First-principles data

Crystal	Space group	Theory	Remark	E_f [eV atom⁻¹]
LiScZn2O4	P4/mmm	PBEsol	doubtful: it includes the strain energy of another functional's geometry	-1.84